Calculated properties

HSE06 predicts that a neutral Ga-site vacancy (VGa) in intermetallic LaCuZnGa$_2$ [I$\bar{4}$m2] (25-atom host supercell, chemical potentials taken from the elemental phases) (remark: doubtful: it includes the strain energy of another functional's geometry) has a formation energy of 1.98 eV.
r2SCAN+SOC gives a neutral W vacancy (next to 7 Nb and 1 W) in Nb13W3 [Amm2] (32-atom cell) a D(E) averaged from about 0.4 eV below to about 0.4 eV above E$_F$ of 1.108 states/eV per atom.